Computed values

Formula	Theory	Remark	Highest-frequency Γ mode without LO–TO splitting [cm⁻¹]
antiperovskite InCo<sub>3</sub>N	r2SCAN	without LO-TO splitting	550